Calculated properties

At the r²SCAN+D4 level, the (10-10) surface of Cu5Al (P-62m) (15.3 Å film) shows an E_vac − EF of 4.38 eV.
According to HSE03, the (110) surface plane of In1 La1 Mg1 Sr1 (F4̄3m, #216) (14.0-Å-thick slab) has a mean density of states in a window of roughly ±0.2 eV centred on EF of 0.560 states/eV per atom.
At the PET-MAD-S 1.6 (machine-learned potential) level, the (010) surface plane of As3 Bi1 Pd4 (Imm2, #44) (6.0-Å-thick slab) shows a surface energy σ of 1.05 J/m^2.
According to HSE06, Pb substituting for Ge in Cu2CdGeSe2Te2 (C2) (1 in 4) (remark: doubtful) has a computed widest gap in the density of states around EF of 0.447 eV.
According to r2SCAN, Ru incorporated on the Co sublattice (Ru_Co) in Ba1 Co1 La2 (R3m, #160) (1 in every 7 substituted) has a mean density of states in a window of roughly ±0.4 eV centred on EF of 0.993 states/eV per atom.
According to HSE06, S substituting for O in Ba3SnO (Imma) (1 in 6) has a computed gap between the highest occupied and lowest unoccupied levels of 0.094 eV.
According to HSE12s+SOC, the (001) surface of RbSbO2 (C2/c) (4.7 Å film) (remark: doubtful: it includes the strain energy of another functional's geometry) has a surface energy σ of 0.24 J/m^2.
According to r2SCAN, Ag2 Ge1 S4 Sr1 (Pmn2₁, #31) has a computed minimum direct band gap of 2.041 eV.
According to PET-OMAD-S (machine-learned potential), a neutral Ga antisite on the Pt site (Ga_Pt) (site 1 of 3) in Ca2 Ga1 Pt4 Zn3 (P4̄m2, #115) (pure-element reservoirs, 30-atom supercell) has a ΔEf of 0.89 eV.
At the r²SCAN+rVV10 level, SrPb2O2BrCl (P-1) shows a theoretical density of 6.236 g cm⁻³, an average nearest-neighbor distance of 2.486 Å, an a-axis lattice constant of 7.016 Å, a length of lattice vector b of 7.018 Å, a unit cell dimension c of 7.849 Å and a mean Cl–neighbor distance (2 nearest neighbors) of 2.881 Å.
At the PBEsol level, the (010) surface plane of Si4 Y3 Zn2 (C2/m, #12) (8.1-Å-thick slab) shows a mean density of states in a window of roughly ±0.2 eV centred on EF of 0.445 states/eV per atom.
At the PBEsol level, the (100) surface plane of orthorhombic perovskite scandium orthoaluminate (7.8-Å-thick slab) shows a surface energy σ of 1.76 J/m^2.
At the PBEsol level, the (101) surface plane of K1 P2 Rh2 (I4/mmm, #139) (3.7-Å-thick slab) shows a surface energy σ of 1.15 J/m^2.
At the r2SCAN level, Ag incorporated on the Ni sublattice (Ag_Ni) (next to 6 Al and 7 Ni) in Al3 Ni5 (Cmmm, #65) (1 in every 20 substituted) shows a mean density of states in a window of roughly ±0.4 eV centred on EF of 0.456 states/eV per atom.
According to r2SCAN, Au1 Ca1 Ga1 Zn2 (Fmm2, #42) has an atomic volume of 19.4 A^3/atom.
According to HSE06, a (101̄0)-oriented slab of Fe2 Ge1 (~11 Å thick, outermost Fe replaced by Ni) has a computed band-gap energy of 0.00 eV.
According to TASK, the (100) surface of NaO2Cl (C2/c) (14.5 Å film) has a VBM depth below vacuum of 5.22 eV.
According to r2SCAN, Ti incorporated on the Ta sublattice (Ti_Ta) in Al2 Rh1 Ta1 (P4/mmm, #123) (1 in every 8 substituted) has a mean density of states in a window of roughly ±0.4 eV centred on EF of 0.306 states/eV per atom.
According to LDA, Pb2Ti4O9Cl2 (C2/m) has a hole conductivity effective mass (directional harmonic mean) of 1.803 mₑ.
According to WC, the (101̄0) surface plane of Al3 Pd2 Sc3 Si1 (P6̄2m, #189) (6.1-Å-thick slab) (remark: doubtful) has a mean density of states in a window of roughly ±0.2 eV centred on EF of 0.790 states/eV per atom.
At the SevenNet-0+D3(BJ) (machine-learned potential) level, Cd2 S4 Se1 Zn3 (P1, #1) shows a bulk elastic modulus of 66 GPa.
According to HSE06, the (100) surface plane of paramontroseite vanadium(IV) oxide (4.6-Å-thick slab) (remark: doubtful: it includes the strain energy of another functional's geometry) has a surface energy σ of 0.45 J/m^2.
According to HSE06, the neutral Mn self-interstitial (Mnᵢ) in B2 Mn1 O6 Sr1 (R3̄, #148) (pure-element reservoirs, 40-atom supercell) (remark: doubtful: it includes the strain energy of another functional's geometry) has a ΔEf of 0.02 eV.
At the PBEsol level, Ge incorporated on the Si sublattice (Ge_Si) (site 1 of 2) in Ir1 Nb2 Pd1 Si2 (Pmc2₁, #26) (1 in every 8 substituted) shows a substitution energy E_sub of 0.81 eV.
At the r²SCAN+SOC level, the (010) surface plane of Ge1 Sc3 Te2 (C2/c, #15) (6.0-Å-thick slab) (remark: doubtful: it includes the strain energy of another functional's geometry) shows a surface energy σ of 1.40 J/m^2.
According to HSE06, Ba4Ca5Se3Te6 (C2) has a mean Ca–neighbor distance (6 nearest neighbors) of 3.207 Å and a mean Ba–neighbor distance (6 nearest neighbors) of 3.375 Å.
At the r2SCAN level, the neutral Ta self-interstitial (Taᵢ) in Mo1 Nb1 Se8 Ta2 (Imm2, #44) (pure-element reservoirs, 24-atom supercell) (remark: doubtful: it includes the strain energy of another functional's geometry) shows a ΔEf of -0.85 eV.
According to PBEsol, the (100) surface of Ba2ZnBi2 (Cmc21) (9.7 Å film) has a conduction band minimum below the vacuum level of 3.12 eV.
At the MS-B86bl level, MoN (molybdenum mononitride) (P6₃/mmc, #194) shows a mean density of states in a window of roughly ±0.4 eV centred on EF of 0.388 states/eV per atom.
At the PET-MAD-S 1.6 (machine-learned potential) level, Al2 Au1 Ti3 (Cmmm, #65) shows a min. optical phonon freq. at Γ (imag. as negative) of 130.3 1/cm.
At the r²SCAN+rVV10 level, the (010) surface of Sc2ZrNiAu2Al3 (Amm2) (18.7 Å film) shows a surface energy σ of 1.96 J/m^2.
At the r2SCAN level, Cd2 Hg2 Se3 Te1 (P1, #1) shows a computed gap between the highest occupied and lowest unoccupied levels of 0.000 eV.